Calculations on an O atom (bonded to 3 Ga and 1 Zn; 3.23 Å from the defect) at interstitial H (charge -1; as a hydroxyl; nearest metals Ga at 2.5 Å, Zn at 2.7 Å, In at 3.0 Å, In at 3.2 Å and Zn at 3.6 Å) in amorphous InGaZnO4 with r2SCAN (remark: not checked against measurements; a learned potential made the glass; metals trap two of the electrons, and in HSE06 such forms are almost never as stable as charge +1; includes a lasting rearrangement of the glass; without the cell's charged background, about 0.2 eV higher per unit of positive charge; with the core hole its sign may differ) yield an initial-state O 1s core-level binding energy shift relative to the O average in the defect-free film of 0.28 eV and an initial-state chemical shift of the O 1s XPS binding energy from the same atom's defect-free value of 0.11 eV.
With r²SCAN+rVV10, we obtain for SiHMe3 adsorbed on amorphous SiO2 with 4.1 OH per nm² (undissociated, 0.69 molecules/nm²) (remark: one small patch, and a learned potential made the glass; the surface is metastable, as it has a lower form) a distortion energy of the surface on adsorption of 0.02 eV, an adsorbate distortion energy of 0.01 eV, an adsorbate-slab interaction energy, excluding deformation energies of -0.68 eV and an E_ads,nl (nonlocal dispersion part of the adsorption energy) of -0.35 eV.
With PBEsol ΔSCF on r²SCAN+rVV10 geometries, we obtain for an N atom (bonded to 2 C and Si, and to Mo of the surface; one of 2 alike) of intact adsorbed SiMe2(NMe2)2 on Mo(110) slab with a p(2×1) array of O adatoms in threefold-coordinated hollows (½ monolayer) (coverage 0.89 × 10¹⁴ cm⁻²) (remark: not checked against measurements) a work-function-corrected N 1s BE shift (adsorbate-free surface Φ added) relative to N bonded to 2 C and Si in gas-phase Me2Si(NMe2)2 of 0.12 eV.
Calculations on the isolated Ti adatom on Ru(0001) at an A step (square microfacet) with r²SCAN+rVV10 (remark: this method missed its lab check on metal adatoms; the slab's magnetism may be an artefact) yield an adatom adsorption energy at the lower step edge, referenced to the isolated atom (negative if bound) of -6.629 eV.
With ωB97M-V//r²SCAN+rVV10, we obtain for the reaction O-H* + Hf(NMe2)4 → O-Hf(NMe2)3* + HNMe2 (Hf(NMe2)4 = tetrakis(dimethylamido)hafnium) at a full inhibitor layer of chlorotrimethylsilane (bound by SiMe3Cl + H* → SiC3H9* + HCl; 2.5 per nm²) on amorphous HfO2 with 6.7×10¹⁴ OH/cm² (1.19 nm² supercell) (remark: not checked against measurements; a surface atom is drawn up, over an unknown barrier; one patch of a glass that a learned potential made) a final-state energy with products adsorbed, relative to reactants at infinite separation of -0.76 eV and a reaction energy to the fully separated products, referenced to the separated reactants of -0.16 eV.
With r²SCAN+rVV10, we obtain for a surface Si atom (bonded to H and 3 Si; 0.3 Å below the adsorbate-free surface's top heavy atom) beside reacted HF (split into F (on Si) and H (on Si)) on bare Si(100) slab with p(2×2) dimer buckling (coverage 0.85 × 10¹⁴ cm⁻²) (remark: other products may be lower) a bonded Si–H distance of 1.49 angstrom, a smallest bond length d(Si–Si) of 2.36 angstrom and a longest Si-Si bond distance of 2.40 angstrom.